{"compound": "Na6Si2Se7", "space_group": "No. 15", "system": "neutral Se monovacancy (VSe), Se-rich growth conditions", "method": "r2SCAN+rVV10", "energy of formation [eV]": 1.9}